First-principles data

Within LDA, Hg3I2Sb2 (P-1, triclinic) (remark: doubtful: it includes the strain energy of another functional's geometry) is found to have a ΔH_f of -0.21 eV atom⁻¹.
CaNPt (P4/mmm, tetragonal) was studied in r2SCAN+D3(BJ)-ATM+SOC, where its ΔH_f equals -0.85 eV atom⁻¹.
Ni3CuN (Pm-3m) was studied in LAK, where its ΔH_f equals 0.02 eV atom⁻¹.
Within PBEsol, Pb4SSe2Te (Cm, monoclinic) is found to have a ΔH_f of -0.49 eV atom⁻¹.
Within LDA, AuGaMgSe3 (Cm, monoclinic) (remark: doubtful: it includes the strain energy of another functional's geometry) is found to have a ΔH_f of -0.57 eV atom⁻¹.
Ba4AgAu3Sb4 (C2) was studied in PBEsol, where its ΔH_f equals -0.86 eV atom⁻¹.
InNiSn (I4/mmm, tetragonal) was studied in LDA, where its ΔH_f equals -0.18 eV atom⁻¹.
In4AlN5 (I-4m2) was studied in PET-OMat-S (machine-learned potential), where its ΔH_f equals -0.22 eV atom⁻¹.
Within PBEsol, SSeZn2 (I-42d, tetragonal) is found to have a ΔH_f of -0.74 eV atom⁻¹.
Ag3Bi (Pmmn) was studied in optB88-vdW (remark: doubtful: it includes the strain energy of another functional's geometry), where its ΔH_f equals 0.10 eV atom⁻¹.
ReSe3TeW (P3m1, trigonal) was studied in LDA, where its ΔH_f equals -0.27 eV atom⁻¹.
Within LDA, CsCuF6Fr2 (Fm-3m, cubic) (remark: doubtful: it includes the strain energy of another functional's geometry) is found to have a ΔH_f of -2.43 eV atom⁻¹.
Au2CuGeSr (Imm2, orthorhombic) was studied in PET-MAD-S 1.6 (machine-learned potential), where its ΔH_f equals -0.44 eV atom⁻¹.
Within PET-OMAD-S (machine-learned potential), AgGa4LaMg (P4/mmm, tetragonal) is found to have a ΔH_f of -0.27 eV atom⁻¹.
Within PET-OMat-S (machine-learned potential), Al2Ru7 (P-3m1, trigonal) is found to have a ΔH_f of -0.02 eV atom⁻¹.
Within PBEsol, NaLiAg2Sr2S4 (Cm) is found to have a ΔH_f of -1.27 eV atom⁻¹.
Within r2SCAN, GaIn2PSb2 (I-4m2, tetragonal) is found to have a ΔH_f of -0.25 eV atom⁻¹.
BrClH2Na4O2 (Pm, monoclinic) was studied in r2SCAN+D3(BJ), where its ΔH_f equals -1.71 eV atom⁻¹.
Within r2SCAN, TeTi (Pnma, orthorhombic) is found to have a ΔH_f of -0.77 eV atom⁻¹.
Within MACE-MPA-0 (machine-learned potential), HfPRh (P-62m, hexagonal) is found to have a ΔH_f of -1.18 eV atom⁻¹.
Within HSE06+D3(BJ), GeSc2Se4 (R-3m, rhombohedral) is found to have a ΔH_f of -0.75 eV atom⁻¹.
As2Ga4NSb (I-4, tetragonal) was studied in r2SCAN, where its ΔH_f equals -0.25 eV atom⁻¹.
Within LDA, ZnIn3PTe4 (P1) is found to have a ΔH_f of -0.32 eV atom⁻¹.
Within r2SCAN+rVV10, Pb3Zn2S5 (R3m) is found to have a ΔH_f of -0.76 eV atom⁻¹.